First-principles data

DFT (r2SCAN) gives a Zn atom occupying a Nb lattice site in hexagonal NbSi2 in P6_222 a Bader charge of Zn of 0.41 e, a magnetic moment of Zn of 0 μB, a relaxation volume of 0.2 Å³, a shortest Zn-Si distance of 2.61 Å and a shortest Zn-Nb distance of 3.22 Å.
DFT (r2SCAN) predicts that amorphous Ni50Ta50 with one added Zn atom (relaxed from the largest voids, mean over sites) (remark: a learned potential made the glass) has a Bader charge of Zn (at rest) of -0.38 e, a Bader volume of Zn (at rest) of 13.4 Å³, a magnetic moment of Zn (at rest) of 0 μB and a distance from Zn to its nearest atom (at rest) of 2.36 Å.
DFT (r2SCAN) predicts that diffusion of interstitial Zn in hexagonal HfB2 in P6/mmm has a Bader charge of Zn (at the transition state) of -0.39 e, a magnetic moment of Zn (at the transition state) of 0 μB, a relaxation volume (at the transition state) of 21.0 Å³, a shortest Zn-B distance (at the transition state) of 1.76 Å and a shortest Zn-Hf distance (at the transition state) of 2.27 Å.
DFT (r2SCAN) predicts that a defect pair of a Na atom occupying a Zn lattice site and a Li interstitial in wurtzite ZnO (charge 0) has a Bader charge of Zn (one atom 4.2 Å from the defect's centre) of 1.26 e.
r2SCAN on r2SCAN+rVV10 geometries gives a Zn atom (in C6H18SbSi2Zn; bonded to Sb, and to O of the surface) of the adsorbed product of the step O-ZnCl* + Sb(SiMe3)3 → O-Zn(Sb(SiMe3)2)* + SiMe3Cl (earlier: ZnCl2 binds at O-H and loses Cl as HCl) on hydroxylated α-cristobalite SiO2(101) (single silanols, 4.9 OH/nm²) (coverage 0.61 per nm²) (remark: the product may have lower forms) a Bader charge of Zn (ground state) of 0.80 e.